DFT results

## Zn-on-Si substitutional defect near the amorphous SiO2/amorphous InGaZnO4 heterointerface, layer: amorphous SiO2, distance from interface 2: 0.8 Å, bonded atoms: 4 O
r²SCAN results
remark: one site in one model; includes a wider rearrangement of the stack; involves a charge at which the stack's own anions bond to each other; not converged with the cell's size; the same calculation in HSE06 missed its lab check
ε(0/-2) − E_VBM, a-InGaZnO4: 0.81 eV

## carbon on the oxygen site with added hydrogen near the interface of a-Al2O3 on a-InGaZnO4, z = 3.5 Å into amorphous InGaZnO4, with z = 0 at interface 2
HISS results
remark: one site in one model; the glass itself may hold the carrier; the passivant doesn't stay bonded at the defect; includes a wider rearrangement of the stack; an unsure charge correction; the same calculation in HSE06 missed its lab check
ε(+7/+5) − E_VBM, a-InGaZnO4: 2.95 eV
ε(+5/+1) − E_VBM, a-InGaZnO4: 3.20 eV